Computed values

| Crystal | System | Method | Remark | Log10 of the forward rate constant in s⁻¹ (200 °C) | Log10 of the forward rate constant in s⁻¹ (300 °C) | Log10 of the forward rate constant in s⁻¹ (400 °C) | Log10 of the backward rate constant in s⁻¹ (300 °C, per site at unit coverages) |
|---|---|---|---|---|---|---|---|
| reaction Ru(CH3CH)Cp(CO)2* → RuCp(CO)2* + CH3CH* on Ru(10-11) | - | harmonic transition-state theory on r2SCAN+rVV10//rev-vdW-DF2 | the same calculation in rev-vdW-DF2 missed its lab check on barriers; the barrier may be far too high, as the path may not begin at the reactant's lowest pose | 7.8 | 8.8 | 9.4 | 2.4 |
| dissociation of BHN(C(CH$_{3}$)(NCH$_{3}$))(CH$_{3}$)* into Me-amd* and BH* on Ir(111) | Me-amd: N,N'-dimethylacetamidinate | harmonic transition-state theory on RPBE//rev-vdW-DF2 | - | 11.1 | 11.7 | 12.2 | 7.5 |